Simulation summary

| crystal | space group | system | method | local p-channel spin population (PAW-sphere projection) [electrons] |
|---|---|---|---|---|
| β-Si3N4 | P63/m | Fe on Si's site, charge -1, spin 5/2, about Cs symmetry, nucleus: N with 2 Si at 1.69 Å and 1 Fe at 1.90 Å, 1.9 Å from the atom with the most spin | HSE | 0.099 |